r²SCAN+rVV10 run on bare Mo(110), full inhibitor layer of pentanenitrile (bound by BuCN → C5H8N* + ½ H2), 1.54 nm² cell, 2.6 molecules per nm² finished: work function φ = 3.39 eV
rev-vdW-DF2 run on dried amorphous SiO2, with strained, exposed Si and 1.4 free OH per nm², band of the Si-O stretch of OH bonded to Si (mixed with the motion of the slab's own bonds; one mode per cell) at the reacting site before the step O-H* + HfCl4 → O-HfCl3* + HCl, 1.5 nm² cell (remark: such values missed their lab check in r2SCAN+rVV10; one small patch, and a learned potential made the glass) finished: vibrational frequency in the harmonic approximation = 926 1/cm
rev-vdW-DF2 run on uncoated TiN(100) substrate, ordered monolayer of the sulfonic acid C12H26O3S (R-SO3H → RSO3* + ½ H2, R = dodecyl), 3.2 molecules per nm², 2 per cell (remark: this kind of calculation missed its lab check; such changes were mostly too negative) finished: work function shift ΔΦ on coating = 0.93 eV
r²SCAN + transition-state theory with r²SCAN vibrations run on cubic RuSi in Pm3̄m, 0.2 at.% excess Si (remark: this method missed its lab check on diffusion in compounds; a lower path may exist) finished: local Arrhenius slope at 300 °C, as an activation energy, of the net-transport (not tracer) diffusivity of Ru = 3.82 eV, log10 of the mass-transport (non-tracer) diffusion coefficient of Ru in cm²/s at 100 °C = -50.6, log10 of the mass-transport (non-tracer) diffusion coefficient of Ru in cm²/s at 300 °C = -32.6, log10 of the mass-transport (non-tracer) diffusion coefficient of Ru in cm²/s at 400 °C = -27.6, D_0 of Ru for net transport (not tracer diffusion) = 9 cm²/s, activation volume describing the pressure dependence of the net-transport, non-tracer diffusivity of Ru = 1.31 atomic volumes
ωB97M-V//ωB97X-D3(BJ) run on gaseous MoMeF2⁻, anion of: difluoro(methyl)molybdenum finished: 2S+1 (ground state) = 5
LC-ωPBE-D3(BJ)/SMD//B3LYP-D4 run on hydrolysis of the Ga–O bond in the Ga₂O₃ cluster model Ga(OH)₂(H₂O)-OGa(OH)₂(H₂O) by H2O in aqueous solution, 3 further explicit waters, in pure water, hydrolysis (remark: this method missed its lab check; the change with temperature is unreliable; the metal has fewer neighbors than in many solids, so may react far more easily than its film; the metal may hold too few waters; ωB97M-V's barriers on metals are below measured ones; forms with a further bridge, which can be much lower, were left out) finished: common logarithm of the transition-state theory (TST) rate per bond per second in pure water at 80 °C = 6.7, common logarithm of the transition-state theory (TST) rate per bond per second in pure water at 160 °C = 5.8
transition-state theory on rev-vdW-DF2//r²SCAN+rVV10 run on a-Al₂O₃ slab with 7.2 surface OH per nm², reaction MoCl5 → MoCl4* + Cl* at a full inhibitor layer of acetic acid (bound by AcOH + OH* → C2H3O2* + H2O; 5.4 per nm²), 1.11 nm² cell, gas at 10 Pa (remark: not checked against measurements; from a constrained structure, not a true saddle; one patch of a glass that a learned potential made; the reference layer relaxed to a lower form; the slab has a lower form; with estimated vibrations) finished: log k (base 10, k in s⁻¹) for the surface reaction from the adsorbed state at 400 °C = -16.3
optB88-vdW//rev-vdW-DF2 run on SiCl₃ surface species on a NiSi₂(111) slab with silicon termination (remark: the same calculation in rev-vdW-DF2 missed its lab check) finished: formation energy E_f with respect to gaseous HCl, SiH₄ and H₂ = -3.48 eV
DFT-r2SCAN run on N occupying the oxygen site in amorphous 1:1:2 In-Ga-Zn oxide, at an O site originally bonded to Ga at 1.80 Å, Ga at 1.88 Å, Zn at 1.96 Å (remark: a learned potential made the glass; not checked against measurements, and a related check on crystals missed; one site in one model) finished: reaction energy E_r for occupying the vacant O site from ½N₂ (charge state going from 0 to -1, electron chemical potential at the CBM, negative if downhill) = -0.33 eV, reaction energy E_r for occupying the vacant O site from ½N₂ (charge state going from +2 to -1, electron chemical potential at the CBM, negative if downhill) = -0.13 eV
harmonic transition-state theory on r²SCAN+rVV10//rev-vdW-DF2 run on loss of one O atom from adsorbed CH₃C(O)CHC(CH₂)O to the surface, forming CH₃CCHC(CH₂)O* and O*, on Al-terminated CuAl₂(001) (θ phase) (remark: the same calculation in rev-vdW-DF2 missed its lab check on barriers) finished: log10 of the forward rate constant in s⁻¹ at 200 °C = 10.6, log10 of the forward rate constant in s⁻¹ at 300 °C = 11.1, log10 of the forward rate constant in s⁻¹ at 400 °C = 11.5, log10 of the reverse rate constant in s⁻¹ at 300 °C, per site at unit coverages = 0.2
rev-vdW-DF2 run on H₂ on an otherwise clean Ir(111) surface, coverage 0.98 per nm², reacted: split into 2 × H (on Ir), 1 H-H bond opened (remark: the same calculation in r2SCAN+rVV10 missed its lab check; other products may be lower) finished: reactive chemisorption energy, gas-phase reference (negative = exothermic) = -0.76 eV
BEEF-vdW on rescaled rev-vdW-DF2 geometries run on outward diffusion of C at the Si-terminated PtSi(011) surface, axes b < a < c, 1.3 C atoms/nm², from its most stable site up to 2.37 Å deep to that on the surface (remark: not checked against measurements; a host atom moved far off its site; the saddle leads to a state with a displaced host atom) finished: effective barrier for the overall process, ZPE not included = 0.57 eV